First-principles data

1. LuScV2O8 [I-4]: PET-OMat-S (machine-learned potential) (remark: without LO-TO splitting) top optical phonon 797 cm⁻¹
2. MgNOSc [P4/mmm]: r²SCAN (remark: without LO-TO splitting) top optical phonon 558 cm⁻¹